Computed values

α-cristobalite SiO₂(101) slab bearing 4.9 single silanols (≡Si-OH) per square nanometer of surface, band of the bend of OH bonded to Hf (one mode per cell) at the reacting site after the step Hf-O-H* + SiH(NMe2)3 → Hf-O-SiH(NMe2)2* + HNMe2 (earlier: HfCl4 binds at O-H and loses Cl as HCl, then H2O replaces the grafted group's Cl with OH, releasing HCl (three times)), 1.6 nm² surface cell | rev-vdW-DF2 (remark: not checked against measurements; the product may have lower forms; less sure, as it couples to atoms that were held) | IR intensity per cell from the dynamic dipole normal to the surface: 3.2 km/mol